{"formula": "SrRh₂B₂N", "sg": "I4/mmm", "xc": "HSEsol", "calculated band-gap energy [eV]": 0.0}
{"formula": "Nb₆IrPd", "sg": "I4/mmm", "xc": "PBEsol", "bulk modulus K [GPa]": 211}